Simulation summary

hybrid DFT (HSE06) gives interstitial H near the interface of Al2O3 on cation-terminated In0.5Ga0.5As(001) (0.4 Å into the amorphous Al2O3 from interface 1, the upper cation-terminated (001) face of In0.5Ga0.5As against Al2O3, bonded to 1 O at charge +1, bonded to 1 In at charge -1) (remark: one site in one model; one charge is only metastable; the H stays a proton, with its electrons on the stack's own atoms; a charge may be bound only by the small cell; this method missed its lab check) a +1/0 trap level above the In₀.₅Ga₀.₅As valence band edge of 1.50 eV, an E_c − E(+1/0), In₀.₅Ga₀.₅As of -0.98 eV, a Fermi level above the amorphous Al₂O₃ VBM at which charge states +1 and 0 have equal formation energy of 3.84 eV and a thermodynamic transition level (+1/0), energy below the conduction band minimum of amorphous Al₂O₃ of 1.59 eV.